Simulation summary

gaseous RuH(iPr-amd)(CO)2, name: dicarbonyl(N,N'-diisopropylacetamidinato)hydridoruthenium / binary-encounter-Bethe (BEB) theory on Hartree-Fock orbitals with an ωB97M-V threshold (remark: not checked against measurements) / total cross section for ionization by electron impact at 50 eV 31.4 Å² / total cross section for ionization by electron impact at 70 eV 34.0 Å² / total cross section for ionization by electron impact at 100 eV 33.8 Å² / total cross section for ionization by electron impact at 200 eV 27.6 Å² / total cross section for ionization by electron impact at 500 eV 16.6 Å² / total cross section for ionization by electron impact at 1000 eV 10.1 Å²
regular Ge-Ge bond with added H near the interface of nitrided GeO₂ on Ge(001), 1.1 Å from interface 2 on the Ge side / r²SCAN (remark: one site in one model; one charge is only metastable; the passivant doesn't stay bonded at the defect; the defect moves or rebonds away from this site; the same calculation in HSE06 missed its lab check) / Fermi energy relative to the Ge VBM at which charge states +1 and 0 are equally stable 0.37 eV
the reaction MoF5* + SiCl3* → MoF4* + SiCl3F* on Mo/Si-terminated tetragonal MoSi2(110) / RPBE//rev-vdW-DF2 (remark: this method puts whole depositions too far uphill) / reaction energy with each species adsorbed separately -0.87 eV
SiHN(CH₃)₂(ads) → N(CH₃)₂(ads) + SiH(ads) on mixed-terminated (Co/Si) CoSi₂(110) / harmonic transition-state theory on r2SCAN+rVV10//rev-vdW-DF2 (remark: the same calculation in rev-vdW-DF2 missed its lab check on barriers) / log10(kf/s⁻¹) at 200 °C 6.5 / log10(kf/s⁻¹) at 300 °C 7.4 / log10(kf/s⁻¹) at 400 °C 8.1 / log10 of the reverse reaction rate per site in s⁻¹ at unit coverages and 300 °C 0.4
reaction Rh(MeCp)(chd)* → Rh(chd)* + (MeCp)* on Rh(211) precovered with 7.3 CO per nm², 1.78 nm² cell, chd: 1,3-cyclohexadiene / harmonic transition-state theory on optB88-vdW//rev-vdW-DF2 (remark: the same calculation in rev-vdW-DF2 missed its lab check on clean surfaces' barriers; may be too fast, as any rise to the separated fragments isn't counted) / log10(kf/s⁻¹) at 200 °C 3.0 / log10(kf/s⁻¹) at 300 °C 4.7 / log10(kf/s⁻¹) at 400 °C 5.9 / common logarithm of the reaction probability per surface collision from the gas phase at 300 °C, layer blocking not included 0.0
initially unpassivated niobium (110) surface with fluorine adsorbed to an areal density of 13.0 atoms/nm², reaction 1/2 F2(g) → F(surface), surface area of 0.92 nm² per cell / RPBE//r2SCAN+rVV10 (remark: r2SCAN+rVV10 missed its lab check) / mean energy change of the reaction on going from zero to this coverage -4.35 eV / ΔEr averaged over the coverage interval starting at 9.8 nm⁻² and ending at this coverage -4.31 eV
monoclinic ZrO₂ in P2₁/c, #14, Cl at the O position adjacent to F at the O position, charge 0, on the O site with 3 Zr at 2.05 to 2.16 Å, atom: F with 3 Zr at 2.16 to 2.32 Å, 5 O at 2.51 to 2.74 Å and 1 Cl at 2.59 Å, part of the defect / r2SCAN ΔSCF (remark: such values missed their lab check, which had only other elements) / F 1s XPS chemical shift vs. F on the O site (q = +1) -0.58 eV / initial-state contribution to the F 1s core-level shift relative to substitutional F on the O site in charge state +1 -0.38 eV / final-state contribution to the F 1s core-level shift relative to F on the O site in charge state +1 -0.20 eV
a bilayer of GaSe-type GaInSe2 (Se-In-Ga-Se from the bottom) on GaSe-type GaInSe2 (Se-Ga-In-Se from the bottom) sliding from AbbA BccB to AbbA CaaC stacking, sites lettered from the bottom, anions in capitals / r2SCAN+rVV10 (remark: this method missed its lab check) / Frenkel–Kontorova width of a shear-type domain wall 4.17 nm
amorphous In2O3, O atom (bonded to 4 In at 2.04 to 2.38 Å), defect-free, quenched sample 5 / HSE06 on r2SCAN geometries (remark: such values missed their lab check; a learned potential made the glass) / ¹⁷O NMR quadrupolar coupling parameter C_Q 3.70 MHz
Si₂CN₄ in Aea2, #41, Zn at the Si position, chemical potentials referenced to the elemental phases / r2SCAN with HSE06 band edges (remark: not checked against measurements) / defect formation energy with EF halfway between the VBM and CBM 3.79 eV / favoured charge state with the Fermi energy at the middle of the band gap -2 e
amorphous In-Ga-Zn oxide (In:Ga:Zn = 5:1:3), O atom (bonded to 4 In; 3.06 Å from the defect) at an O vacancy (charge 0; the missing O was bonded to 2 In, 1 Ga and 1 Zn; nearest metals In at 1.7 Å, In at 1.9 Å, Zn at 2.6 Å, Ga at 3.2 Å and Ga at 3.3 Å) / r²SCAN (remark: not checked against measurements; a learned potential made the glass; with the core hole its sign may differ) / O 1s XPS binding energy shift (initial-state approximation) referenced to the mean of all O sites in the defect-free film -0.05 eV / initial-state chemical shift of the O 1s XPS binding energy from the same atom's defect-free value -0.20 eV
CdTe, Cu at the Cd position, M_tot = 1 μ_B at q = 0, M_tot = 0 μ_B at q = -1 / DD-r2SCAN (remark: such barriers missed their lab check, and real ones can be far lower) / height of the crossing point above the initial-state minimum in the configuration coordinate diagram, electron capture at q = 0 2.14 eV / hole capture barrier from Marcus theory (initial charge state -1) 0.16 eV